DFT results

| Crystal | Space group | System | Method | Remark | Result | observed |
|---|---|---|---|---|---|---|
| Nb$_{2}$TiSnS$_{8}$ | P-1 | uniaxial strain ε = +3% along [001] | rev-vdW-DF2 | - | D(E) averaged from about 0.4 eV below to about 0.4 eV above E$_{F}$ 0.426 states/eV per atom | - |
| Sc$_{2}$IrAg | P4/mmm | - | DFT (PBEsol) | - | D(E) averaged from about 0.2 eV below to about 0.2 eV above E$_{F}$ 0.619 states/eV per atom; mean Fermi speed 4.892 10⁵ m/s; G$_{Hill}$ 50.14 GPa; E$_{Hill}$ 133.8 GPa; elastic tensor component C$_{11}$ 222.0 GPa; elastic tensor component C$_{12}$ 80.74 GPa | - |
| TiNiGe | P-6m2 | - | r2SCAN meta-GGA | - | frequency of the lowest Γ-point optical mode (negative values denote imaginary frequencies) 117.6 1/cm | - |
| Li2TlP | Fm-3m | - | MACE-MPA-0 (machine-learned potential) | - | longitudinal wave speed c$_{L}$ in a polycrystal 3.127 km/s; polycrystalline shear wave velocity 1.027 km/s; Debye temperature from elastic constants 132.4 K | - |
| In$_{3}$Ga$_{4}$P$_{6}$As | R3m | - | HSE06 hybrid DFT | without LO-TO splitting | highest optical phonon frequency at Γ 385 1/cm | - |
| InGaAs$_{2}$ | R3m | - | DFT (PBEsol) | - | frequency of the lowest Γ-point optical mode (negative values denote imaginary frequencies) 36.18 1/cm; orientation-averaged phonon thermal conductivity at 300 K 12.91 W/mK; lattice contribution to the thermal conductivity normal to the c axis at 300 K 13.92 W/mK; lattice thermal conductivity (κ$_{xx}$ + κ$_{yy}$ + κ$_{zz}$)/3 at 300 K with one isotope per element 12.99 W/mK | In0.5Ga0.5As (alloy, F-43m): thermal conductivity 0.05 W/(cm K) (polycrystal, lattice part, minimum of the alloy series) |
| Heusler TiCo$_{2}$Sn | - | - | r2SCAN meta-GGA | - | frequency of the lowest Γ-point optical mode (negative values denote imaginary frequencies) 210.7 1/cm | - |
| NiZnAs | P4/nmm | - | DFT (PBEsol) | - | E$_{f}$ -0.25 eV atom⁻¹ | - |
| Zr$_{3}$S$_{2}$Se$_{4}$ | R3 | uniaxial strain ε = +2% along [0001] | rVV10 | - | frequency of the lowest Γ-point optical mode (negative values denote imaginary frequencies) 58.46 1/cm | - |
| Ba$_{4}$CaTe$_{5}$ | R-3m | at the lattice parameters of Ba$_{4}$SrTe$_{5}$ | DFT-LDA | - | calculated E$_{g}$ (direct) 2.360 eV | - |
| MgCd$_{3}$Sn$_{2}$O$_{8}$ | R-3m | - | r2SCAN meta-GGA | - | calculated bandgap energy 1.09 eV | - |
| InAl$_{7}$N$_{5}$AsP$_{2}$ | Pm | uniaxial strain ε = +2% along [010] | r2SCAN meta-GGA | - | longest center-to-vertex distance in the P coordination polyhedron 2.408 Å | - |
| Y$_{2}$Sc$_{2}$CSb$_{2}$ | I4/mmm | - | DFT (PBEsol) | - | volume 21.8 Å^3/atom | - |
| Ba3Mg3AsN2H3 | R3 | - | r2SCAN meta-GGA | - | frequency of the lowest Γ-point optical mode (negative values denote imaginary frequencies) 51.20 1/cm | - |
| Ga3BP4 | Amm2 | - | HISS | - | calculated E$_{g}$ (direct) 1.975 eV | - |
| Mo$_{2}$RuIr$_{5}$Al$_{4}$ | I4/mmm | - | DFT (PBEsol) | - | volume 13.7 Å^3/atom | - |
| Ni$_{6}$AlSi | P4/mmm | - | HSE06 hybrid DFT | - | calculated bandgap energy 0.00 eV | - |
| TlMgScI2Br4 | C2 | - | DFT-LDA | doubtful: it relaxed to a cell whose proportions differ from the given one's by over 8% | calculated E$_{g}$ (direct) 2.459 eV | - |
| Ta$_{2}$ZrWC$_{3}$ | R3m | - | HSE06 hybrid DFT | - | calculated bandgap energy 0.00 eV | - |
| CdInGaSe$_{2}$Te$_{2}$ | C2 | under an applied pressure of 2 GPa | HSEsol | - | calculated bandgap energy 1.81 eV | - |
| MgScGa | P6$_{3}$/mmc | - | DFT-LDA | doubtful: it includes the strain energy of another functional's geometry | E$_{f}$ -0.48 eV atom⁻¹ | - |
| Ti$_{2}$RhPtGa$_{2}$ | P-6m2 | (0001)-plane biaxial strain: +0.8% | r2SCAN meta-GGA | - | volume 15.0 Å^3/atom | - |
| TiVRhPt | Pmmm | - | GAM | - | D(E) averaged from about 0.4 eV below to about 0.4 eV above E$_{F}$ 1.197 states/eV per atom; energy of mixing ΔE$_{mix}$ (reference states: V$_{2}$RhPt and Ti$_{2}$RhPt, both in space group P4/mmm) 22.79 meV/atom | - |
| β-lithium metaaluminate | - | - | r2SCAN meta-GGA | without LO-TO splitting | highest optical phonon frequency at Γ 826 1/cm | - |
| BeCdGeSO$_{3}$ | P1 | - | r2SCAN meta-GGA | - | electron band mass 0.30 m_0 | - |
| Cs$_{2}$NaTaTe$_{4}$ | I-42m | - | DFT (PBEsol) | doubtful | ⟨ε$_{∞}$⟩ 5.588; static refractive index n(0) averaged over directions 2.364 | - |
| In$_{5}$GaP$_{6}$ | P-4m2 | - | r2SCAN meta-GGA | doubtful | orientation-averaged phonon thermal conductivity at 300 K 36.92 W/mK; phonon thermal conductivity along the c-axis at 300 K 29.79 W/mK; lattice thermal conductivity (κ$_{xx}$ + κ$_{yy}$ + κ$_{zz}$)/3 at 300 K with one isotope per element 37.40 W/mK | - |
| Hg$_{4}$BrCl$_{5}$I$_{2}$ | Fmm2 | - | rVV10 | - | electron band mass 0.18 m_0 | - |
| Nb$_{8}$Ir | I4/mmm | - | HSE06 hybrid DFT | - | calculated bandgap energy 0.00 eV | - |
| TaNiTi$_{2}$ | P4/mmm | - | PET-OMat-S (machine-learned potential) | - | frequency of the lowest Γ-point optical mode (negative values denote imaginary frequencies) 108.3 1/cm | - |
| Zr$_{2}$Ti$_{2}$PdPt$_{3}$Si$_{4}$ | Fmm2 | - | PET-OMat-S (machine-learned potential) | - | polycrystalline shear wave velocity 2.849 km/s; Debye temperature from elastic constants 361.3 K | - |
| Ba2LuWO6 | C2/m | - | DFT (PBEsol) | without LO-TO splitting | highest optical phonon frequency at Γ 798 1/cm | - |